Computed values

Crystal & Symmetry & Method & Remark & Energy of mixing from PtSe2 and TiSe2 in the P-3m1 structure [meV/atom] \\
\hline
TiPtSe₄ & C2/m & PBE+D3(BJ) & doubtful: the cell and its end members may not have kept one structure & 99.85 \\